Q: What does rev-vdW-DF2 give for C2H2 adsorbate on the Si-terminated (021) surface of ZrSi2 (axis setting c < a < b)?
A: The smallest bond length between C of the adsorbate and Si of the surface is 1.89 Å, the smallest bond length between C of the adsorbate and Zr of the surface is 2.59 Å, the r(C–H) within the adsorbate is 1.10 Å and the length of the C–C bond in the adsorbed state is 1.38 Å.